{"compound": "Nb3 Nd2 Si4", "space_group": "Pnma", "method": "r²SCAN", "compression modulus [GPa]": 132}
{"compound": "GeSiS4", "space_group": "I-4", "system": "(110) surface", "method": "r2SCAN+rVV10", "E_vac − E_CBM (semilocal DFT) [eV]": 4.01, "IE (semilocal DFT) [eV]": 6.70}
{"compound": "CoAu2O5", "space_group": "P-1", "method": "r²SCAN", "compression modulus [GPa]": 50}
{"compound": "La1 Mo8 O48 Sc15 (010) surface", "space_group": "Fmm2", "method": "r²SCAN", "γ_surf [J/m²]": 0.82}
{"compound": "Ag1 N2 Sb1", "space_group": "I-42d", "method": "r²SCAN", "compression modulus [GPa]": 115}
{"compound": "Al1 C2 Ta2 Zr1", "space_group": "P6_3/mmc", "method": "r²SCAN", "theoretical density [g/cc]": 10.03, "energy above the convex hull of competing phases [meV per atom]": 7, "E_coh [eV atom⁻¹]": 7.46, "DOS at the Fermi level [per eV per atom]": 0.24}
{"compound": "Fe2 Ni3", "space_group": "C2/m", "method": "r²SCAN", "maximum on-site magnetic moment [Bohr magnetons]": 3.03, "Js [T]": 1.68, "modulus of the electron spin polarization P(EF) [%]": 59, "E(lowest non-FM order) − E(FM) [meV per magnetic atom]": 88, "measured": "Fe0.4Ni0.6 (alloy, Fm-3m): saturation moment per atom = 1.45 μB"}
{"compound": "Cu2 S2 Se2 Sn1 Zn1", "space_group": "Fmm2", "system": "Zn_i", "method": "the study of a defect (r2SCAN, against HSE06's band edges)", "ΔHf of the defect at EF = E_VBM + Eg/2 in its most favorable growth limit [eV]": 2.36, "interstitial E_f at EF = Eg/2 (elemental chemical potential) [eV]": 1.19}